First-principles data

compound; space group; method; result
InAu4; #14; r²SCAN; "Au 5d contribution to N(EF) in states per eV per Au atom 0.076; In 5s contribution to N(EF) in states per eV per In atom 0.097; In 5p contribution to N(EF) in states per eV per In atom 0.42"
Pd3NiTi2ZrAs4; #6; r²SCAN; "Zr 4d contribution to N(EF) in states per eV per Zr atom 0.18; Ti 3d contribution to N(EF) in states per eV per Ti atom 0.34; Ni 3d contribution to N(EF) in states per eV per Ni atom 0.13; Pd 4d contribution to N(EF) in states per eV per Pd atom 0.076; As 4s contribution to N(EF) in states per eV per As atom 0.003; As 4p contribution to N(EF) in states per eV per As atom 0.067"
AlIrU; #189; r²SCAN; "U 6d contribution to N(EF) in states per eV per U atom 0.26; U 5f contribution to N(EF) in states per eV per U atom 1.20; Ir 5d contribution to N(EF) in states per eV per Ir atom 0.11; Al 3p contribution to N(EF) in states per eV per Al atom 0.13"
Ni12Er2As7; #174; r²SCAN; "Er 5d contribution to N(EF) in states per eV per Er atom 0.46; Ni 3d contribution to N(EF) in states per eV per Ni atom 0.61; As 4s contribution to N(EF) in states per eV per As atom 0.024; As 4p contribution to N(EF) in states per eV per As atom 0.30"
ZnAgHf; #187; r²SCAN; "Hf 5d contribution to N(EF) in states per eV per Hf atom 1.01; Ag 4d contribution to N(EF) in states per eV per Ag atom 0.071; Zn 3d contribution to N(EF) in states per eV per Zn atom 0.014"
InZn7; #225; r²SCAN; "Zn 3d contribution to N(EF) in states per eV per Zn atom 0.009; In 5s contribution to N(EF) in states per eV per In atom 0.097; In 5p contribution to N(EF) in states per eV per In atom 0.35"
Si2Te3; P-31m; r2SCAN+rVV10; "Si 3p contribution to N(EF) in states per eV per Si atom 0.074; Te 5s contribution to N(EF) in states per eV per Te atom 0.009; Te 5p contribution to N(EF) in states per eV per Te atom 0.43"
Ga4Pd4Zr3; #71; r²SCAN; "Zr 4d contribution to N(EF) in states per eV per Zr atom 1.07; Pd 4d contribution to N(EF) in states per eV per Pd atom 0.23; Ga 4s contribution to N(EF) in states per eV per Ga atom 0.030; Ga 4p contribution to N(EF) in states per eV per Ga atom 0.30"
pyrite-type cobalt ditelluride; -; r²SCAN; "Co 3d contribution to N(EF) in states per eV per Co atom 0.27; Te 5s contribution to N(EF) in states per eV per Te atom 0.014; Te 5p contribution to N(EF) in states per eV per Te atom 0.24"
ZnKFr2F6; #225; r²SCAN; "Zn 3d contribution to N(EF) in states per eV per Zn atom 2.16; F 2p contribution to N(EF) in states per eV per F atom 1.07"
PdSc; #221; r²SCAN; "Sc 3d contribution to N(EF) in states per eV per Sc atom 0.65; Pd 4d contribution to N(EF) in states per eV per Pd atom 0.18"
Sn12LaCa3; #123; r²SCAN; "Ca 3d contribution to N(EF) in states per eV per Ca atom 0.25; La 5d contribution to N(EF) in states per eV per La atom 0.40; La 4f contribution to N(EF) in states per eV per La atom 0.18; Sn 5s contribution to N(EF) in states per eV per Sn atom 0.050; Sn 5p contribution to N(EF) in states per eV per Sn atom 0.34"
Sn3GaSc2; #141; r²SCAN; "Sc 3d contribution to N(EF) in states per eV per Sc atom 0.68; Ga 4s contribution to N(EF) in states per eV per Ga atom 0.072; Ga 4p contribution to N(EF) in states per eV per Ga atom 0.28; Sn 5s contribution to N(EF) in states per eV per Sn atom 0.030; Sn 5p contribution to N(EF) in states per eV per Sn atom 0.24"
Y3NiRh2In3; P-62m; r²SCAN; "Y 4d contribution to N(EF) in states per eV per Y atom 0.54; Ni 3d contribution to N(EF) in states per eV per Ni atom 0.60; Rh 4d contribution to N(EF) in states per eV per Rh atom 0.35; In 5s contribution to N(EF) in states per eV per In atom 0.030; In 5p contribution to N(EF) in states per eV per In atom 0.53"
GaPdCa2; #160; r2SCAN+rVV10; "Ca 3d contribution to N(EF) in states per eV per Ca atom 0.44; Pd 4d contribution to N(EF) in states per eV per Pd atom 0.23; Ga 4s contribution to N(EF) in states per eV per Ga atom 0.055; Ga 4p contribution to N(EF) in states per eV per Ga atom 1.15"
Ni2ScB4; #71; r²SCAN; "Sc 3d contribution to N(EF) in states per eV per Sc atom 0.57; Ni 3d contribution to N(EF) in states per eV per Ni atom 0.82; B 2p contribution to N(EF) in states per eV per B atom 0.27"